Computed values

When Ta2Nb2Mo3Pt (space group Pmmm, No. 47) is calculated with r2SCAN, the V/N is 16.7 Å3/atom. We ran PBEsol on In2Ga5AlAs8 (space group P3m1, No. 156) and found that its frequency of the lowest Γ-point optical mode (negative values denote imaginary frequencies) is 26.11 cm-1, its lattice thermal conductivity (κ_xx + κ_yy + κ_zz)/3 at 300 K is 12.87 W m-1 K-1, its κ_lat ⊥ c at 300 K is 15.07 W m-1 K-1, its lattice thermal conductivity in the c direction at 300 K is 8.462 W m-1 K-1 and its average lattice thermal conductivity of the isotopically pure crystal at 300 K is 12.98 W m-1 K-1. We ran vdW-DF3-opt1 on WAgGa2 (space group P4/mmm) and found that its density of states within about 0.2 eV of the Fermi energy is 0.414 states/eV per atom. When zinc-blende GaN (space group F-43m) (+3% biaxial strain in the (110) plane, other dimensions held) is calculated with optB88-vdW, the total energy per atom referenced to zero strain is 26.45 meV/atom and the average in-plane stress (σ_xx + σ_yy)/2 (tensile > 0) is 11.40 GPa. When V2Cu3Pd3 (space group C222) is calculated with PBEsol (remark: not the ground state), the calculated band gap is 0.00 eV. We ran r2SCAN on NbCuNi6 (space group Cmmm, No. 65) and found that its frequency of the lowest Γ-point optical mode (negative values denote imaginary frequencies) is 88.34 cm-1. We ran PBEsol on Mg2CdZnSe4 (space group Cm) (+1.6% biaxial strain in the (001) plane, other dimensions held) and found that its frequency of the lowest Γ-point optical mode (negative values denote imaginary frequencies) is 45.30 cm-1, its ε_∞ (isotropic average) is 5.975 and its mean long-wavelength refractive index is 2.444. We ran r2SCAN on B3P2Sb (space group Imm2, No. 44) and found that its a is 3.361 Å, its lattice constant b is 10.09 Å, its c lattice constant is 4.782 Å, its density is 4.425 g cm⁻³ and its average nearest-neighbor distance is 2.000 Å. When Ta2MoN3 (space group R32, No. 155) (ε = +2% along [0001], all other strain components zero) is calculated with HSE06 (remark: without LO-TO splitting), the highest Γ-point phonon frequency is 578 cm-1. We ran PBEsol on Ca2Rh3Cd (space group R-3m, No. 166) (using the Ca2Rh3Zn cell parameters) and found that its frequency of the lowest Γ-point optical mode (negative values denote imaginary frequencies) is 72.54 cm-1. We ran HISS+SOC on Ga5Al3TeSe7 (space group P3m1, No. 156) ((0001)-plane biaxial strain: -1.5%) and found that its calculated band gap is 0.72 eV. When Sr2PdCu (space group R3m, No. 160) is calculated with PET-MAD-S 1.6 (machine-learned potential), the frequency of the lowest Γ-point optical mode (negative values denote imaginary frequencies) is 78.78 cm-1. We ran TASK on Na2InAlS4 (space group I-4) and found that its average electron effective mass is 0.66 mₑ. We ran PET-MAD-S 1.6 (machine-learned potential) on YTeF (space group P-6m2, No. 187) and found that its V/N is 21.1 Å3/atom. We ran PBEsol on Ni5Al3 (space group Cmmm, No. 65) ((100)-plane biaxial strain: -1%) (remark: without LO-TO splitting) and found that its highest Γ-point phonon frequency is 407 cm-1. We ran MACE-MPA-0 (machine-learned potential) on MgPb3SeSTe2 (space group Pm) and found that its V/N is 33.7 Å3/atom. We ran PBEsol on HgZn2SSe2 (space group Imm2) and found that its frequency of the lowest Γ-point optical mode (negative values denote imaginary frequencies) is 31.85 cm-1, its lattice thermal conductivity (κ_xx + κ_yy + κ_zz)/3 at 300 K is 2.822 W m-1 K-1 and its average lattice thermal conductivity of the isotopically pure crystal at 300 K is 2.871 W m-1 K-1. When Ta2CrMn2V (space group C2/m, No. 12) is calculated with PBEsol+DMFT, the calculated band gap is 0.00 eV. We ran PBEsol on Cs2SrZn2Se2S2 (space group C2/m, No. 12) and found that its compression modulus is 28 GPa. When GaAl2PSb2 (space group P3m1, No. 156) is calculated with PBEsol (remark: without LO-TO splitting), the highest Γ-point phonon frequency is 410 cm-1. We ran HSE12s+SOC on HfW2C2 (space group Immm, No. 71) and found that its density of states within about 0.2 eV of the Fermi energy is 0.399 states/eV per atom. When VPtGa (space group F-43m, No. 216) is calculated with r2SCAN, the E_f is -0.54 eV/atom. When GaAlBi2 (space group I-42d) is calculated with PBEsol, the calculated band gap is 0.00 eV. We ran HSE06+D3 on phosphorus trichloride (space group P63, No. 173) (1 GPa) and found that its ΔV/V_0 is -14.58 %. We ran r2SCAN on SnGe5S2Te4 (space group Cm) (-2% uniaxial strain along [100]) (remark: doubtful: the cells may differ in a second way, such as a distortion that only some of them made, so their differences needn't come from the stated change) and found that its density is 5.265 g cm⁻³, its average nearest-neighbor distance is 2.644 Å, its shortest center-to-vertex distance in the Te coordination polyhedron is 2.788 Å, its maximum first-shell bond length around tellurium is 3.808 Å and its mean ε_trans is 3.421 %. We ran PBEsol on LaBiRuAlO6 (space group R3, No. 146) (12 GPa) and found that its frequency of the lowest Γ-point optical mode (negative values denote imaginary frequencies) is 117.0 cm-1. We ran PBEsol on Ta2CrMn2Re (space group C2/m, No. 12) and found that its frequency of the lowest Γ-point optical mode (negative values denote imaginary frequencies) is 105.8 cm-1. We ran r2SCAN on Ni2VPO7 (space group Cm, No. 8) (remark: doubtful) and found that its reciprocal of the direction-averaged inverse hole effective mass is 5.241 mₑ. We ran HSE06 on Ta3Mo2 (space group R-3m, No. 166) and found that its V/N is 16.8 Å3/atom. We ran LDA on Zr4InO2Se (space group P-6m2, No. 187) and found that its E_f is -1.82 eV/atom. When Ca3SiO5 (space group P-43m) is calculated with HSE06 (remark: without LO-TO splitting), the highest Γ-point phonon frequency is 942 cm-1. We ran HSE06 on RbSrMg4 (space group F-43m) (remark: doubtful) and found that its density of states within about 0.2 eV of the Fermi energy is 0.731 states/eV per atom.